First-principles data

Ga-site-doped GaAs (F-43m) with 3.4×10²⁰ Zr atoms per cm³ (1.56% of that sublattice), neutral dopants in a periodic supercell, undoped r2SCAN lattice parameters, without SOC by LAK on r²SCAN geometries (remark: not checked against measurements) => mean energy of the majority-spin Zr d level in the conduction band (above the valence band edge) 2.27 eV, bottom of the majority-spin Zr d level in the conduction band (above the valence band edge) 2.08 eV, top of the majority-spin Zr d level in the conduction band (above the valence band edge) 2.40 eV, filling of the majority-spin Zr d level in the conduction band 0.0 %, share on Zr of the majority-spin Zr d level in the conduction band 32 %